First-principles data

Compound; Symmetry; Method; Formation enthalpy [eV per atom]
Rb2Ag2F9; Cm; r2SCAN; -1.7